Computed values

Within DFT-PBEsol, Mg1 Mn1 O8 W2 [P2] (moments aligned in the same direction) is found to have a lattice constant a of 4.707 Å, a lattice constant b of 5.692 Å, a lattice constant c of 4.945 Å, a density of 7.208 g/cm³ and a mean distance to the nearest neighbour of 1.883 Å.

Within DFT (LDA), InGa3AsSb3 [P3m1] (on the lattice of InGa3PSb3) is found to have a density of states within about 0.2 eV of the Fermi level of 0.069 states/eV per atom.

Within HSE06+BSE, trifluorophosphine sulfide (PSF3) [Pmn2_1] (under 2 GPa pressure) is found to have a binding energy of the lowest direct exciton of 2.167 eV, an energy of the lowest bright exciton of 4.139 eV and a refractive index at 589 nm with excitons of 1.670.

Ba2GdSbO6 double perovskite was studied in PBEsol+SOC (remark: doubtful), where its hole mass (harmonic mean over directions) equals 1.242 m_e.